Within RPBE, Ge3Te4 [R-3m] (remark: on (0001)) is found to have an areal double-layer capacitance Cdl from DFT-RPBE of 13.3 μF/cm² and a RPBE potential of zero charge U_PZC of -0.05 V.

Within RPBE, Co2Ge [Pnma, orthorhombic] (remark: on (013)) is found to have an areal double-layer capacitance Cdl from DFT-RPBE of 16.1 μF/cm² and a RPBE potential of zero charge U_PZC of -0.11 V.

ZrMn6Sn6 [P6/mmm, hexagonal] was studied in RPBE (remark: on (0001)), where its areal double-layer capacitance Cdl from DFT-RPBE equals 16.3 μF/cm² and its RPBE potential of zero charge U_PZC equals -0.41 V.

Within RPBE, orthorhombic RuB2 (remark: on (110)) is found to have an areal double-layer capacitance Cdl from DFT-RPBE of 14.8 μF/cm² and a RPBE potential of zero charge U_PZC of 0.42 V.